Computed values

TiCoNiCu (P4mm, No. 99), (110) surface, 6.3 Å thin film / AM05 / vacuum work function: 4.34 eV
tetragonal LaVO4 (I41/amd), Cu substituting for V, 1 in 6 / r2SCAN meta-GGA / maximum spin magnetic moment on a single atom: 1.156 μ_B
CoPt₆Ni₅ (P4/mmm, No. 123), neutral Co vacancy (V_{Co}), relative to the pure elements, supercell of 48 atoms / SOGGA (remark: doubtful: it includes the strain energy of another functional's geometry) / defect formation enthalpy ΔHf: 1.47 eV
YRhBi2 (P4/nmm), (100) surface, 9.0 Å film / DFT-LDA / vacuum work function: 4.10 eV